Computed values

formula & space group & system & measured & theory & result \\
\hline
rhombohedral Bi1 Ni2 O6 Ti1 & R3, no. 146 & - & - & r2SCAN+U+rVV10 & mass per unit volume 7.04 g/cm³; energy relative to competing phases 42 meV per atom \\
monoclinic Bi2 Co1 Cu1 O6 & C2/m, no. 12 & - & - & r2SCAN+U+rVV10 & mean atomic volume 13.2 Å³/atom \\
triclinic Cu1 N1 O6 W1 & P$\bar{1}$, no. 2 & - & - & r2SCAN+rVV10 & mass per unit volume 5.54 g/cm³; energy relative to competing phases 39 meV per atom; E$_{coh}$ per atom 5.10 eV atom⁻¹ \\
triclinic Hg1 Ni1 Se2 & P$\bar{1}$, no. 2 & NSP calculation & - & r2SCAN+rVV10 & ΔE$_{f}$ -0.24 eV atom⁻¹ \\
monoclinic Co1 Ge1 Mo1 Se6 & P2$_{1}$/c, no. 14 & - & - & r2SCAN+rVV10 & ΔE$_{f}$ -0.41 eV atom⁻¹ \\
VSi2 & Cmcm & - & VSi2 (P6222): band gap = 0 eV (a metal, no gap) & r2SCAN & calculated band-gap energy 0.00 eV \\
monoclinic Cr2 Ni1 O6 Zr1 & P2/c, no. 13 & - & - & r2SCAN+U+rVV10 & ΔE$_{f}$ -2.55 eV atom⁻¹ \\
Be2SiON2 & Cmc21 & - & - & HSE06 & calculated direct gap E$_{g}$^dir 7.67 eV \\